Computed values

We ran GGA-PBE on zinc-blende SiGe (F-43m) and found that its polycrystalline P-wave velocity is 6.261 km s⁻¹, its transverse wave speed c_T in a polycrystalline solid is 3.823 km s⁻¹ and its Θ_D (elastic) is 447.9 K.
When MoFePt2 (P4/mmm) is calculated with GGA-PBEsol, the polycrystalline P-wave velocity is 5.301 km s⁻¹, the transverse wave speed c_T in a polycrystalline solid is 2.959 km s⁻¹ and the Θ_D (elastic) is 405.5 K.